Calculated properties

With optB88-vdW, we obtain for Zn2VSe2S2 in C2 (1 + 1 superlattice) a formation energy of -0.78 eV per atom. Calculations on YLuGe2 (yttrium lutetium germanide) in Pmma (1 + 1 superlattice) with SevenNet-0 (machine-learned potential) yield a formation energy of -0.88 eV per atom. Calculations on SrIrRhB2 (strontium iridium rhodium boride) in F222 (1 + 1 superlattice) with PBEsol yield a formation energy of -0.58 eV per atom. With PBEsol, we obtain for Hf2ZrTiN2 (hafnium zirconium titanium nitride) in Pm (1 + 1 superlattice) a formation energy of -1.36 eV per atom. Calculations on the Ni-Zr-Ti compound Ni2ZrTi in Pm (1 + 1 superlattice) with optB88-vdW (remark: doubtful: it includes the strain energy of another functional's geometry) yield a formation energy of -0.44 eV per atom. With HSE06, we obtain for ZGP (ZnGeP2) in R3m (remark: doubtful: it includes the strain energy of another functional's geometry) a formation energy of -0.16 eV per atom. Measurements on ZnGeP2 (I-42d) find a formation enthalpy of -96.7 kJ/mol. With PET-OMat-S (machine-learned potential), we obtain for Ca2LaScCu2Se6 in P-1 (2 + 2 superlattice) a formation energy of -1.45 eV per atom. With HSE06, we obtain for BaPbZn2Sb2F2 in P21/m (2 + 2 superlattice) (remark: doubtful: it includes the strain energy of another functional's geometry) a formation energy of -1.42 eV per atom. Calculations on HgZnS2 (mercury zinc sulfide) in Cm with AM05 (remark: doubtful: it includes the strain energy of another functional's geometry) yield a formation energy of -0.44 eV per atom. With BEEF-vdW, we obtain for Zr8MnNi in C2/m (1 + 1 superlattice) a formation energy of -0.08 eV per atom. With rMS-RPBEl, we obtain for Ru2CuAl3 in Cmmm (remark: doubtful: it includes the strain energy of another functional's geometry) a formation energy of -0.65 eV per atom. Calculations on CaLaCu2Si4 (calcium lanthanum copper silicide) in Amm2 with PBEsol yield a formation energy of -0.56 eV per atom. With rVV10, we obtain for ZrTiSSe3 in Cm a formation energy of -1.27 eV per atom. With r2SCAN+rVV10, we obtain for tantalum mononitride (TaN) in P63/mmc (remark: doubtful: it includes the strain energy of another functional's geometry) a formation energy of -1.34 eV per atom. In the lab, TaN (phase not stated) shows a formation enthalpy of -58.2 kcal/mol (298 K). Calculations on the Sc-Ag-Cu-Ga compound ScAgCuGa in F-43m with RPA@r2SCAN yield a formation energy of -0.31 eV per atom. Calculations on tetragonal scheelite BiVO4 in I41/a with PBEsol yield a formation energy of -2.02 eV per atom. With PET-MAD-S 1.6 (machine-learned potential), we obtain for the Ti-V-Mo compound Ti8VMo in P4/m (1 + 1 superlattice) a formation energy of 0.02 eV per atom. With LDA, we obtain for the Ir-Pt-Al compound IrPtAl2 in R-3m (4 + 4 superlattice) (remark: doubtful: it includes the strain energy of another functional's geometry) a formation energy of -0.95 eV per atom. With rev-vdW-DF2, we obtain for the Ti-In-Pb compound Ti4InPb in Amm2 (1 + 1 superlattice) (remark: doubtful: it includes the strain energy of another functional's geometry) a formation energy of -0.10 eV per atom. With HSE06, we obtain for Pd2NiPtSi2 (palladium nickel platinum silicide) in P21/m (4 + 4 superlattice) a formation energy of -0.79 eV per atom. With HSE06, we obtain for BaSrCu6Si2 (barium strontium copper silicide) in P21/m (2 + 2 superlattice) a formation energy of -0.19 eV per atom. Calculations on the Gd-Ti-Ir compound GdTi2Ir2 in I4/mmm with PBEsol yield a formation energy of -0.77 eV per atom. Calculations on Cs2AuCuTeSe in C2/m (2 + 2 superlattice) with SOGGA (remark: doubtful: it includes the strain energy of another functional's geometry) yield a formation energy of -0.59 eV per atom. With vdW-DF, we obtain for V4AlInC2 (vanadium aluminum indium carbide) in P-3m1 (2 + 2 superlattice) (remark: doubtful: it includes the strain energy of another functional's geometry) a formation energy of -0.43 eV per atom.